DFT results

cleavage of the SiI$_2$–O bond in gas-phase SiOI$_2$ / ωB97M-V//ωB97X-D3(BJ) (remark: not checked against measurements) / bond dissociation energy at 0 K: 5.41 eV